First-principles data

Compound & System & Method & Remark & Cu interstitial(cy) migration barrier along [01-10] [eV] \\
\hline
Cu diffusion along the coincidence interface of Ru(0001) with bcc Ta(110) & domain matching at 6:5 surface unit cells, 19.5° twist, Ta carrying strains of 0.2% and -1.8% & r²SCAN & this method missed its lab check; an idealized interface; metastable, as the host can rebuild around the defect; may depend on the cell's width & 1.17 \\